Simulation summary

When an In atom (neighbours O at 2.04, 2.11, 2.14, 2.20 and 2.25 Å; nearest metal Zn at 3.06 Å; 4.73 Å from the defect) at an O vacancy (charge +1; the missing O was bonded to 1 In, 1 Ga and 2 Zn; nearest metals Zn at 1.9 Å, Zn at 1.9 Å, Ga at 2.0 Å, In at 2.4 Å and In at 3.3 Å) in amorphous In-Ga-Zn oxide (In:Ga:Zn = 2:3:1) is calculated with LAK on r2SCAN geometries (remark: not checked against measurements; a learned potential made the glass; the structure isn't a minimum in HSE06; the isotropic part lacks core polarization; this form is never the stable one in HSE06), the isotropic ¹¹⁵In hyperfine coupling is 42.3 MHz, the principal ¹¹⁵In hyperfine value (smallest in size) is 41.9 MHz, the principal ¹¹⁵In hyperfine value (middle in size) is 42.1 MHz and the principal ¹¹⁵In hyperfine value (largest in size) is 43.0 MHz. We ran r2SCAN meta-GGA on an In atom (neighbours O at 2.12, 2.14, 2.15, 2.16 and 2.25 Å; nearest metal In at 3.21 Å; 4.45 Å from the defect) at an O vacancy (charge +1; the missing O was bonded to 2 In and 1 Ga; nearest metals In at 1.8 Å, In at 2.1 Å, Ga at 2.6 Å, Ga at 3.2 Å and Ga at 3.4 Å) in amorphous indium gallium oxide with an atomic In:Ga ratio of 2:1 (remark: not checked against measurements; a learned potential made the glass; this method's Ga and In couplings were 30 to 70% too small in two measured radicals; the isotropic part lacks core polarization; this form is never the stable one in HSE06) and found that its isotropic ¹¹⁵In hyperfine coupling is 84.1 MHz, its principal ¹¹⁵In hyperfine value (smallest in size) is 83.5 MHz, its principal ¹¹⁵In hyperfine value (middle in size) is 84.0 MHz and its principal ¹¹⁵In hyperfine value (largest in size) is 84.8 MHz. When the metal with the most spin at an O vacancy holding one H (charge 0; with one electron trapped on metals) in amorphous In-Ga-Zn-O (In:Ga:Zn = 3:1:1) is calculated with LAK on r2SCAN geometries (remark: not checked against measurements; a learned potential made the glass; the isotropic part lacks core polarization; such forms are almost never the stable ones; some sites may ionize in a larger cell), the isotropic ¹¹⁵In hyperfine coupling (mean over 4 sites where that is In) is 3598 MHz, the isotropic ¹¹⁵In hyperfine coupling (lowest of 4 sites where that is In) is 2417 MHz, the isotropic ¹¹⁵In hyperfine coupling (highest of 4 sites where that is In) is 4831 MHz and the scatter (1σ) of the isotropic ¹¹⁵In hyperfine coupling (over 4 sites where that is In) is 1310 MHz. When an In atom (neighbours O at 2.02, 2.04, 2.24, 2.26 and 2.37 Å; nearest metal Ga at 2.91 Å; 2.26 Å from the defect) at an O vacancy (charge +1; the missing O was bonded to 2 In and 2 Zn; nearest metals Zn at 1.9 Å, In at 2.2 Å, In at 2.3 Å, Zn at 2.5 Å and Zn at 3.2 Å) in amorphous InGaZnO4 generated with a cooling rate of 270 K/ps is calculated with LAK on r2SCAN geometries (remark: not checked against measurements; a learned potential made the glass; the isotropic part lacks core polarization; this form is never the stable one in HSE06), the isotropic ¹¹⁵In hyperfine coupling is 214 MHz, the principal ¹¹⁵In hyperfine value (smallest in size) is 196 MHz, the principal ¹¹⁵In hyperfine value (middle in size) is 199 MHz and the principal ¹¹⁵In hyperfine value (largest in size) is 248 MHz. We ran LAK on r2SCAN geometries on an In atom (neighbours O at 2.04, 2.08, 2.09, 2.22 and 2.29 Å; nearest metal Ga at 3.24 Å; 5.14 Å from the defect) at an O vacancy (charge +1; the missing O was bonded to 3 Ga; nearest metals Ga at 2.0 Å, Ga at 2.0 Å, Ga at 2.4 Å, In at 3.4 Å and Ga at 3.7 Å) in amorphous indium gallium oxide with an atomic In:Ga ratio of 1:1 (remark: not checked against measurements; a learned potential made the glass; it may ionize in a larger cell; the isotropic part lacks core polarization; this form is never the stable one in HSE06) and found that its isotropic ¹¹⁵In hyperfine coupling is 278 MHz, its principal ¹¹⁵In hyperfine value (smallest in size) is 273 MHz, its principal ¹¹⁵In hyperfine value (middle in size) is 273 MHz and its principal ¹¹⁵In hyperfine value (largest in size) is 286 MHz. When an In atom (neighbours O at 2.11, 2.14, 2.17, 2.26, 2.28 and 2.61 Å; nearest metal In at 3.22 Å; 4.19 Å from the defect) at an O vacancy (charge +1; the missing O was bonded to 4 In; nearest metals In at 2.2 Å, In at 2.2 Å, In at 2.3 Å, In at 2.7 Å and In at 3.8 Å) in amorphous In-Ga-Zn oxide (In:Ga:Zn = 4:1:1) is calculated with HSE06 on r2SCAN geometries (remark: not checked against measurements; a learned potential made the glass; it may ionize in a larger cell; this method's Ga and In couplings were 30 to 70% too small in two measured radicals; the isotropic part lacks core polarization; this form is never the stable one in HSE06), the isotropic ¹¹⁵In hyperfine coupling is 204 MHz, the principal ¹¹⁵In hyperfine value (smallest in size) is 202 MHz, the principal ¹¹⁵In hyperfine value (middle in size) is 202 MHz and the principal ¹¹⁵In hyperfine value (largest in size) is 207 MHz. When an In atom (neighbours O at 2.08, 2.08, 2.10 and 2.24 Å; nearest metal Zn at 3.18 Å; 1.9 Å from the defect) with the most spin in its sphere at an O vacancy (charge +1; the missing O was bonded to 3 In; nearest metals In at 1.9 Å, In at 2.1 Å, In at 2.2 Å, Zn at 3.5 Å and Zn at 3.6 Å) in amorphous indium zinc oxide with an atomic In:Zn ratio of 2:1 is calculated with r2SCAN meta-GGA (remark: not checked against measurements; a learned potential made the glass; the structure isn't a minimum in HSE06; it may ionize in a larger cell; this method's Ga and In couplings were 30 to 70% too small in two measured radicals; the isotropic part lacks core polarization; this form is never the stable one in HSE06), the isotropic ¹¹⁵In hyperfine coupling is 1983 MHz, the principal ¹¹⁵In hyperfine value (smallest in size) is 1923 MHz, the principal ¹¹⁵In hyperfine value (middle in size) is 1928 MHz and the principal ¹¹⁵In hyperfine value (largest in size) is 2100 MHz. We ran r2SCAN meta-GGA on an In atom (neighbours O at 2.17, 2.23, 2.23, 2.25, 2.28 and 2.31 Å; nearest metal Zn at 2.89 Å; 4.71 Å from the defect) at an O vacancy (charge +1; the missing O was bonded to 1 In and 3 Zn; nearest metals In at 1.9 Å, Zn at 2.2 Å, Zn at 2.5 Å, Zn at 2.5 Å and In at 3.3 Å) in amorphous indium zinc oxide with an atomic In:Zn ratio of 1:3 (remark: not checked against measurements; a learned potential made the glass; it may ionize in a larger cell; this method's Ga and In couplings were 30 to 70% too small in two measured radicals; the isotropic part lacks core polarization; this form is never the stable one in HSE06) and found that its isotropic ¹¹⁵In hyperfine coupling is 274 MHz, its principal ¹¹⁵In hyperfine value (smallest in size) is 273 MHz, its principal ¹¹⁵In hyperfine value (middle in size) is 274 MHz and its principal ¹¹⁵In hyperfine value (largest in size) is 276 MHz.